According to r2SCAN, the (001) surface of K₂Ti₂O₅ (potassium dititanate) (space group C2/m) has a valence band maximum below the vacuum level of 5.31 eV. At the a constant relaxation time in r2SCAN with spin-orbit coupling level, Pd₃K₂Se₄ (space group Fddd) (temperature: 600, doping: 19) shows a CRTA Seebeck coefficient α at 600 K for 10¹⁹ cm⁻³ electron doping of -481 μV K⁻¹ and a thermopower at 600 K for 10¹⁹ cm⁻³ hole doping within the constant scattering time approximation of 512 μV K⁻¹. At the r2SCAN level, Ga₂Zn₃CdCu₂S₈ (space group P1) shows an atomic volume of 19.7 Å^3/atom. At the r2SCANh level, LuMoO4 (space group C2/c) shows a computed E_g (direct) of 1.19 eV, a computed fundamental gap including spin–orbit effects of 1.13 eV, a crystallographic density D_x of 7.94 g cm⁻³ and an energy above the convex hull of competing phases of -10 meV atom⁻¹.